First-principles data

We ran r2SCAN+rVV10 on a Zr atom (in C8H23N4Zr; bonded to H and 4 N, and to 2 W of the surface) of reacted Zr(NMe2)4 (split into C8H23N4Zr (on W) and H (on W)) on bare W(110) (coverage 0.88 per nm²) (remark: other products may be lower) and found that its length of the Zr–H bond is 2.00 Å, its smallest bond length d(Zr–N) is 2.09 Å, its max. Zr-N bond distance is 2.50 Å, its distance from Zr to the nearest surface W atom is 2.94 Å, its length of the longest bond from zirconium to surface tungsten is 3.58 Å and its perpendicular height above the outermost heavy atom of the adsorbate-free substrate is 2.6 Å.